Simulation summary

crystal & symmetry & case & method & remark & ionization potential [eV] \\
\hline
BiRhBr6 & - & freestanding sheet & GGA-PBEsol & - & 6.25 \\
chalcopyrite silver thiogallate & - & (110) surface, slab thickness = 8.0 Å & GGA-PBEsol & - & 5.96 \\
InSbO3 & R-3 & freestanding sheet, 3L & r2SCAN+D3(BJ) & - & 5.73 \\
CuBiO3 & P21/c & (001) surface, slab thickness = 4.2 Å & HISS & - & 7.10 \\
calcium hydride iodide (CaHI) & - & Sr replacing Ca in a sheet, Sr doping level: 25% & LDA & - & 6.59 \\
Cu2CdSiS4 & I-42m & (100) surface, 13.5 Å film & LDA & - & 5.79 \\
HfO2 & P42/nmc & (100) surface, 7.1 Å film & r²SCAN & doubtful: the cells may differ in a second way, such as a distortion that only some of them made, so their differences needn't come from the stated change & 6.12 \\
SnHgS2 & P-1 & (100) surface, slab thickness = 7.5 Å & LDA & doubtful: this method may have relaxed the cell to another structure than the given one & 5.36 \\